- LaPtSb [P63/mmc]: r2SCAN+rVV10 mean Bader charge (La) 1.66 e, mean Bader charge (Pt) -1.26 e, mean Bader charge (Sb) -0.40 e
- LaRu2B2 [Fddd]: r2SCAN meta-GGA mean Bader charge (La) 1.58 e, mean Bader charge (Ru) -0.44 e, mean Bader charge (B) -0.35 e
- Tl3AsCl6 [P21/c]: r2SCAN+rVV10 mean Bader charge (Tl) 0.76 e, mean Bader charge (As) 1.36 e, mean Bader charge (Cl) -0.61 e
- Mg-In-Sn compound Mg3In2Sn3 [C2, #5]: r2SCAN meta-GGA mean Bader charge (Mg) 1.43 e, mean Bader charge (In) -0.58 e, mean Bader charge (Sn) -1.04 e
- IrPd8Pt2 [C2/m]: r2SCAN meta-GGA mean Bader charge (Ir) -0.01 e, mean Bader charge (Pd) 0.05 e, mean Bader charge (Pt) -0.18 e
- RbLiSi2O5 [P21]: r2SCAN meta-GGA mean Bader charge (Rb) 0.88 e, mean Bader charge (Li) 0.90 e, mean Bader charge (Si) 3.32 e, mean Bader charge (O) -1.69 e
- Rb2AgInCl6 (rubidium silver indium chloride) [R-3, #148]: r2SCAN+rVV10 mean Bader charge (Rb) 0.89 e, mean Bader charge (Ag) 0.67 e, mean Bader charge (In) 1.72 e, mean Bader charge (Cl) -0.69 e
- Hf-Ti-Ru compound HfTiRu [Amm2, #38]: r2SCAN meta-GGA mean Bader charge (Hf) 0.88 e, mean Bader charge (Ti) 0.96 e, mean Bader charge (Ru) -1.85 e
- LaMn5P3 (lanthanum manganese phosphide) [Cmcm, #63]: r2SCAN meta-GGA mean Bader charge (La) 1.55 e, mean Bader charge (Mn) 0.53 e, mean Bader charge (P) -1.40 e
- HfTiV4 [F-43m]: r2SCAN meta-GGA mean Bader charge (Hf) 0.94 e, mean Bader charge (Ti) 1.10 e, mean Bader charge (V) -0.51 e
- Ti2Sr2SbAsOF2 [I4mm, #107]: r2SCAN meta-GGA mean Bader charge (Sr) 1.60 e, mean Bader charge (Ti) 1.50 e, mean Bader charge (Sb) -1.46 e, mean Bader charge (As) -1.61 e, mean Bader charge (O) -1.40 e, mean Bader charge (F) -0.87 e
- Sr-Au-Bi compound SrAu10Bi [Pmmm, #47]: r2SCAN meta-GGA mean Bader charge (Sr) 1.52 e, mean Bader charge (Au) -0.21 e, mean Bader charge (Bi) 0.62 e
- AlZn2Ir2NiHf3 [Amm2, #38]: r2SCAN meta-GGA mean Bader charge (Hf) 1.69 e, mean Bader charge (Ni) -1.63 e, mean Bader charge (Ir) -2.33 e, mean Bader charge (Zn) -0.15 e, mean Bader charge (Al) 1.52 e
- LiCaCoH6 [F-43m]: r2SCAN meta-GGA mean Bader charge (Li) 0.91 e, mean Bader charge (Ca) 1.51 e, mean Bader charge (Co) 0.29 e, mean Bader charge (H) -0.45 e
- Mn4ZnInN2 (manganese zinc indium nitride) [P-6m2, #187]: r2SCAN meta-GGA mean Bader charge (Mn) 0.97 e, mean Bader charge (Zn) -0.32 e, mean Bader charge (In) -0.31 e, mean Bader charge (N) -1.62 e
- ordered Hf0.7Zr0.3 [Immm, #71]: r2SCAN meta-GGA mean Bader charge (Hf) -0.06 e, mean Bader charge (Zr) 0.13 e